With HSE06, we obtain for the (010) surface of Mg(BF4)F (C2/c) (ending in 2 F over B, from the bulk band edges) a valence band maximum below the vacuum level of 11.60 eV.
Calculations on a (1 1 0)-oriented Ag2Yb surface (No. 139) (outermost layer Ag2Yb, subsurface Ag2Yb) with r2SCAN yield a displacement of surface silver atoms away from the middle of the slab of -0.13 Å and a displacement of surface ytterbium atoms away from the middle of the slab of 0.13 Å.
With r2SCAN, we obtain for a (0 0 1)-oriented CoFe7 surface (No. 12) (outermost layer Fe, subsurface Fe and Co and, on the other side, outermost layer Fe, subsurface Fe, Fe, Fe, Fe and Co) an average surface energy of 2.67 J m⁻² and a mean direction-averaged surface stress (tensile positive) of 2.9 N/m.
With r2SCAN, we obtain for the (101) surface of ScMg2Rh (I4/mmm) (ending in half a plane of Mg over Sc) a half the trace of the surface stress tensor (tensile positive) of 0.8 N/m.
With r2SCAN with HSE06 band edges, we obtain for the La self-interstitial (La_i) in H-type La2Si2O7 (No. 2) (remark: further charges may be stable) a PL band width W(300 K) for hole capture by the +2 state of 0.56 eV.
With r2SCAN, we obtain for a (1 1 0)-oriented TiZr3N surface (No. 12) (outermost layer half a layer of N, subsurface Zr) a workfunction of 3.87 eV.
Calculations on the (100) surface of DyMoB4 (Pbam) (ending in B (out of DyMoB) over B, DyMoB (out of DyMoB2) and B) with r2SCAN (remark: 4f levels left out) yield a half the trace of the surface stress tensor (tensile positive) of 0.8 N/m.
Calculations on a (0 0 1)-oriented Na2NbO6As surface (No. 15) (outermost layer half a layer of Na, subsurface O, from the bulk band edges) with HSE06 yield a valence band maximum below the vacuum level of 8.15 eV.
With r2SCAN+rVV10, we obtain for a (1 -1 0)-oriented C14H18Cu2N2O14 surface (No. 2) (outermost layer O (out of CO), subsurface H (out of 3 H), half a layer of H, half a layer of O, half a layer of C, half a layer of O, half a layer of H, 2 H (out of 3 H), CO, C (out of CO) and C2H2) a surface energy per unit area of 0.36 J m⁻².
Calculations on a (0 0 1)-oriented PtZnMgO4 surface (No. 74) (outermost layer Pt2O4, subsurface Zn, from the bulk band edges) with HSE06 yield a valence band maximum below the vacuum level of 6.76 eV.
Calculations on migration of the Cr interstitial in Si3N4 (β-phase, charge state +1, unpaired electrons: 5) with CCSD(T) embedded in RPA+ (remark: The program warned of embedding_open_shell_cut; this method missed its lab check) yield a ΔEm ([0 0 1] direction) of 0.07 eV.
With r2SCAN, we obtain for the (116) surface of CuGa2AsSe2 (I-4m2) (ending in CuGa2AsSe2 over CuGa2AsSe2, from the bulk band edges) an EA of 4.64 eV.
With r2SCAN with HSE06 band edges, we obtain for antisite Ga on the Cu sublattice (GaCu) in AlGaCu2O4 (No. 164) (under the most favorable growth conditions for the defect) (remark: further charges may be stable) a defect formation energy at mid-gap of 3.31 eV.
With r2SCAN+rVV10, we obtain for a (0 0 1)-oriented CdHg3S4 surface (No. 121) (outermost layer half a layer of Hg, subsurface 2 S) a half the trace of the surface stress tensor (tensile positive) of 0.2 N/m.
Calculations on the (100) surface of CaPtAl (Pnma) (ending in Ca over Al) with r2SCAN yield a displacement of surface calcium atoms away from the middle of the slab of -0.07 Å.
With r2SCAN with HSE06 band edges, we obtain for an Y-on-Ba substitution (YBa) in GaBaF5 (No. 19) (under the most favorable growth conditions for the defect) a defect formation energy at mid-gap of -0.32 eV.